First-principles data

Formula & System & Method & Remark & Mean Bader charge of the Si bonded to it (before the kick) [e] \\
\hline
H-terminated Si(100)-(2×1) (initially one H per dimer atom) with 6.8 H atoms per nm² replaced by F & recoil ejection of F from the surface, kick along the outward normal to the F atom, which has 1 F-Si bond to the surface and is outermost, 1.18 nm² cell at 0 K & r2SCAN & Bader's method divides the host's own bonds unreliably & 0.82 \\